First-principles data

crystal	space group	system	theory	remark	result
Zr6N5O	No. 12	-	r2SCAN	-	formation enthalpy -2.06 eV per atom
SrZnAsF	No. 129	(100) facet, slab thickness = 8.1 Å	HSE06	-	surface energy γ 0.70 J m-2
Sc4SnSe2S	Imma	-	HISS	-	calculated electronic band gap 0.00 eV
titanium manganese oxide (TiMn2O6)	No. 162	-	PBEsol	not the ground state	Debye temperature ΘD from the average sound velocity 808.1 K
BaNbP2O8	No. 12	Cl substituting for O (site 2 of 3), 1 out of 24	HISS	doubtful: the average over energy may be far from the value at the Fermi level itself, and can even change the other way	density of states N(E) averaged over approximately EF ± 0.4 eV 0.182 states/eV per atom
intermetallic CaIrSn	No. 189	(10-10) facet, slab thickness = 12.4 Å	r2SCAN	-	surface energy γ 1.15 J m-2
AgIn2SbTe2	No. 36	-	PET-MAD-S 1.6+D3(BJ) (machine-learned potential)	-	volume 34.0 Å³/atom
TiZrCN	No. 160	Se substituting for N, 1 out of 7	PBEsol+DMFT	-	maximum PM-phase persistent d-shell moment 0.071 μB; max. instantaneous d moment 1.502 μB